Simulation summary

[HSE06@PBE] Janus SSeSn, 2D form, 2 layers (remark: doubtful): ionization potential = 6.30 eV
[LDA] bismuth telluride in R-3m, 2D form, 2 layers: ionization potential = 5.22 eV [experiment: Bi2Te3 (R-3m): ionisation energy = 5.3 eV (photoemission threshold)]
[PBE] CuInTe2 in I-42d, (110) surface, 8.9 Å film: ionization potential = 4.73 eV
[PBEsol] KAgO2 in P21/c, (010) surface, 3.7 Å film: ionization potential = 3.89 eV